Simulation summary

crystal, system, method, remark, non-dissociative adsorption energy (negative if bound) [eV]
bare W(110), "tetrakis(ethylmethylamido)hafnium adsorbed on a full inhibitor layer of bis(dimethylamino)dimethylsilane (bound by SiMe2(NMe2)2 → SiC4H12N* + C2H6N*; 1.3 per nm²), less one molecule per cell,, 1.48 nm² cell", optB88-vdW//r²SCAN+rVV10, not checked against measurements, -1.85